DFT results

1. MgAu5 (space group C2/m, No. 12): DFT-r2SCAN ΔE_f -0.26 eV per atom
2. K3TlMn2Br9 (space group P-3m1, No. 164): r2SCAN+U+rVV10 ΔE_f -1.37 eV per atom
3. Rb3Ce2PaTe6 (space group C2/m, No. 12): r2SCAN+rVV10 ΔE_f -1.48 eV per atom
4. Cr3AlC (space group Pm-3m, No. 221): DFT-r2SCAN ΔE_f -0.02 eV per atom
5. CuMgF5 (space group Immm, No. 71): DFT-r2SCAN ΔE_f -2.51 eV per atom
6. CaAg10Al2 (space group Fmmm, No. 69): DFT-r2SCAN ΔE_f -0.11 eV per atom
7. Fe2RhBr8 (space group Cm, No. 8): r2SCAN+U+rVV10 ΔE_f -0.57 eV per atom
8. Ti3Co2Pd (space group P4/mmm): DFT-r2SCAN ΔE_f -0.42 eV per atom
9. LaGe5 (space group Immm): DFT-r2SCAN ΔE_f -0.27 eV per atom
10. Na2CrSb2S6 (space group C2/m): DFT-r2SCAN ΔE_f -0.77 eV per atom
11. Sc6CuZn5 (space group Cmmm, No. 65): DFT-r2SCAN ΔE_f -0.38 eV per atom
12. Ca2RhIrN2 (space group Pmmm, No. 47): DFT-r2SCAN ΔE_f -0.74 eV per atom
13. LaFeSi (space group P4/nmm, No. 129): DFT-r2SCAN ΔE_f -0.48 eV per atom
14. Hf6RuAl2 (space group P-62m): DFT-r2SCAN ΔE_f -0.38 eV per atom
15. Cs2GeTe3 (space group C2/m, No. 12): r2SCAN+rVV10 ΔE_f -0.80 eV per atom
16. AgRuCl4 (space group P-1, No. 2): r2SCAN+rVV10 ΔE_f -0.75 eV per atom
17. Ru4IrGa5 (space group P4/mmm): DFT-r2SCAN ΔE_f -0.37 eV per atom
18. La2Y3Mg (space group P-1, No. 2): DFT-r2SCAN ΔE_f 0.01 eV per atom
19. CaYCuAg (space group F-43m, No. 216): DFT-r2SCAN ΔE_f -0.17 eV per atom
20. Rb3U2PuO9 (space group P-3m1): DFT-r2SCAN ΔE_f -3.06 eV per atom
21. rhombohedral Gd6UO12: DFT-r2SCAN ΔE_f -3.73 eV per atom
22. C8H8O (space group P2_1/c, No. 14): r2SCAN+rVV10 ΔE_f -0.14 eV per atom
23. Mg14ZnVO16 (space group P4/mmm, No. 123): r2SCAN+U ΔE_f -2.90 eV per atom
24. Sr5CaMg (space group P4/mmm, No. 123): DFT-r2SCAN ΔE_f 0.07 eV per atom
25. Ti2V3Ru (space group R-3m, No. 166): DFT-r2SCAN ΔE_f -0.27 eV per atom
26. Ba2MgAgAu (space group P4/nmm, No. 129): DFT-r2SCAN ΔE_f -0.42 eV per atom
27. BOS (space group P1, No. 1): r2SCAN+rVV10 ΔE_f -1.50 eV per atom
28. Ce2SbBr2 (space group P-3m1): r2SCAN+rVV10 ΔE_f -1.74 eV per atom
29. BaAgAu3 (space group Cmcm, No. 63): DFT-r2SCAN ΔE_f -0.48 eV per atom
30. Sc4Co3Al16 (space group P4/mmm): DFT-r2SCAN ΔE_f -0.47 eV per atom
31. C7H5AgN4 (space group P2_1/c, No. 14): r2SCAN+rVV10 ΔE_f 0.13 eV per atom
32. Pt2Cu3Zn6 (space group P1, No. 1): DFT-r2SCAN ΔE_f -0.27 eV per atom